HSE06 gives InAlGa2As3Sb (Cm, monoclinic) (remark: doubtful: it includes the strain energy of another functional's geometry) an E_mix (ref. InGa3As3Sb and InAl3As3Sb, both Cm) of 10.31 meV/atom.